Simulation summary

MnAuBi3 (P21/m) was studied in DFT (r2SCAN), where its magnetization M equals 0.00 μB/atom. Within DFT (r2SCAN), Hf2AlSi3 (Amm2) is found to have an E_f of -0.56 eV atom⁻¹. Within r²SCAN+U+rVV10, LiCuO2 (C2/m) is found to have an average volume per atom of 9.1 Å³ per atom. Within DFT (r2SCAN), Sr15Ti16GeO48 (Fmm2) is found to have a theoretical SOC-corrected band gap of 2.08 eV.